Calculations on NaAlO2 (sodium aluminum dioxide) (#194) (using the AgAlO2 cell parameters) with WC yield a hole conductivity effective mass (directional harmonic mean) of 1.046 m₀. Calculations on F2 Ga1 H4 La1 (#139) (using the LuGaH4F2 cell parameters) with HSE06 hybrid DFT yield a computed minimum direct energy gap of 3.550 eV. With r2SCAN meta-GGA, we obtain for Al1 Ga5 P2 Sb4 (#5) (-2.4% biaxial strain in (001), no Poisson relaxation) a nearest-neighbor distance averaged over all atoms of 2.434 angstrom, a min. P–1NN distance of 2.352 angstrom and a distance from phosphorus to the furthest atom in its first coordination sphere of 2.369 angstrom. Calculations on CeIrAl4Sn2 intermetallic (#123) with PET-OMat-S (machine-learned potential) yield an incompressibility of 75 GPa. Calculations on the zirconium nickel silicide ZrNi2Si2 (#139) (+2% (001) biaxial strain) with HSE06 hybrid DFT yield a computed band-gap energy of 0.00 eV. Calculations on CrRh2Pb intermetallic (#139) (+2% biaxial strain in (001), no Poisson relaxation) with r2SCAN meta-GGA yield a magnetization M of 0.00 Bohr magnetons per atom. With HSE06 hybrid DFT, we obtain for Ti3InN (Pm-3m) a computed band-gap energy of 0.00 eV. With HISS, we obtain for TiMoIr4Ag2 intermetallic (#115) an electronic DOS in a window of about ±0.2 eV centered on the Fermi energy of 0.371 states/eV per atom.